First-principles data

When a neutral vacant Hf site (next to 6 C) in C₃Hf₆N₄Zr (space group C2/m, #12) (42-atom cell, from the pure elements) is calculated with r2SCAN+SOC (remark: doubtful: it includes the strain energy of another functional's geometry), the defect formation energy is 8.25 eV. When a neutral vacant Bi site (next to 2 Bi and 10 In) in Bi₃In₁₃ (space group Amm2, #38) (32-atom cell, Bi-rich) is calculated with hybrid DFT (HSE06) (remark: doubtful: it includes the strain energy of another functional's geometry), the defect formation energy is -0.10 eV. When a neutral Se-on-As antisite defect in AsSe₃Tl (space group P2₁, #4) (40-atom cell, from the pure elements) is calculated with hybrid DFT (HSE06) (remark: doubtful: it includes the strain energy of another functional's geometry), the defect formation energy is 1.32 eV. We ran r2SCAN+D3(BJ) on a neutral P vacancy (next to 3 Al and 1 Ga) in GaAl2P3 (space group P3m1) (24-atom cell, from the pure elements) (remark: doubtful: it includes the strain energy of another functional's geometry) and found that its defect formation energy is 4.49 eV. We ran MS1 on a neutral vacant Al site in Al₃Ti₄ (space group Cmmm, #65) (28-atom cell, Al-rich) (remark: doubtful: it includes the strain energy of another functional's geometry) and found that its defect formation energy is 2.48 eV. We ran PBEsol+D3(BJ) on a neutral vacant In site (site 6 of 7) in ordered In₀.₈₇₅Ga₀.₁₂₅Te₀.₂₅Se₀.₇₅ (space group P3m1, #156) (48-atom cell, from the pure elements) (remark: doubtful: it includes the strain energy of another functional's geometry) and found that its defect formation energy is 2.53 eV. We ran DFT (r2SCAN) on a neutral V-on-Mo antisite (site 1 of 4) in V3Mo5N8 (space group P2/m) (32-atom cell, from the pure elements) and found that its defect formation energy is -1.67 eV. We ran hybrid DFT (HSE06) on a neutral Rh-on-Ca antisite defect in Ca₂RhZn₃ (space group R3̄m, #166) (24-atom cell, from the pure elements) (remark: doubtful: it includes the strain energy of another functional's geometry) and found that its defect formation energy is -0.28 eV. We ran MACE-MPA-0 (machine-learned potential) on a neutral vacant Nb site (site 1 of 2) in C₅Hf₂Nb₂Ti (space group R3m, #160) (40-atom cell, from the pure elements) and found that its defect formation energy is 6.50 eV. We ran PBEsol+D3(BJ) on a neutral interstitial H atom in AgMg₅Sn₄ (space group P4/mmm, #123) (40-atom cell, from the pure elements) (remark: doubtful: it includes the strain energy of another functional's geometry) and found that its defect formation energy is 0.45 eV. When a neutral Sc-on-Ta antisite in Ba2ScTaO6 (space group P4/mmm) (40-atom cell, from the pure elements) is calculated with DFT-PBEsol, the defect formation energy is 3.71 eV. We ran hybrid DFT (HSE06) on a neutral Ga vacancy (4-fold site) in Ba2Au4Ga3Sn (space group P-4m2) (30-atom cell, from the pure elements) (remark: doubtful: it includes the strain energy of another functional's geometry) and found that its defect formation energy is 0.47 eV.